1. Na2TlAs [P21/m], neutral Na interstitial, 32-atom cell, from the pure elements: MACE-MPA-0 (machine-learned potential) (remark: doubtful: the cells may differ in a second way, such as a distortion that only some of them made, so their differences needn't come from the stated change) formation enthalpy 0.39 eV
2. In2Y4O [I4/mmm, tetragonal], neutral yttrium on the indium site, 35-atom cell, from the pure elements: r2SCAN formation enthalpy 3.61 eV
3. Hf2PtS4Se2 [P3m1], neutral Se-on-S antisite (site 1 of 4), 36-atom cell, from the pure elements: HSE06+D3(BJ) (remark: doubtful: it includes the strain energy of another functional's geometry) formation enthalpy 0.46 eV
4. ZnLa2Ca [P4mm, tetragonal], neutral vacancy on the lanthanum sublattice (13-fold site), 32-atom cell, from the pure elements: vdW-DF-cx (remark: doubtful: it includes the strain energy of another functional's geometry) formation enthalpy 2.41 eV
5. InMnHfS3 [Cmcm, orthorhombic], neutral vacancy on the manganese sublattice, 36-atom cell, from the pure elements: MACE-MPA-0 (machine-learned potential) (remark: not the ground state) formation enthalpy 0.15 eV
6. Pt2RhY [P4/mmm, tetragonal], neutral platinum on the yttrium site, 32-atom cell, from the pure elements: HSE06 (remark: doubtful: it includes the strain energy of another functional's geometry) formation enthalpy 4.26 eV
7. Nb10Si7 [P-31m, trigonal], neutral vacancy on the silicon sublattice (6-fold site), 34-atom cell, Nb-rich: PBEsol formation enthalpy -0.01 eV
8. Pd3La2MgAs4 [P-4m2, tetragonal], neutral vacancy on the lanthanum sublattice, 40-atom cell, from the pure elements: PBEsol formation enthalpy 3.76 eV
9. CaPdGa11 [P-1], neutral Ga vacancy (7-fold site), 26-atom cell, from the pure elements: HSE06 (remark: doubtful: it includes the strain energy of another functional's geometry) formation enthalpy -0.06 eV
10. PtHf2Se3Te3, neutral vacancy on the hafnium sublattice (next to 3 Se and 3 Te) in a sheet, 27-atom cell, from the pure elements: PET-MAD-S 1.6 (machine-learned potential) formation enthalpy 5.70 eV
11. Sn12AuPd6 [R-3, rhombohedral], neutral vacancy on the tin sublattice (4-fold site), 38-atom cell, from the pure elements: r2SCAN (remark: doubtful) formation enthalpy 1.05 eV
12. MoNb2TaS8 [Pmm2, orthorhombic], neutral vacancy on the sulfur sublattice (site 3 of 4), 24-atom cell, from the pure elements: PET-MAD-S 1.6 (machine-learned potential) (remark: doubtful: it includes the strain energy of another functional's geometry) formation enthalpy 3.20 eV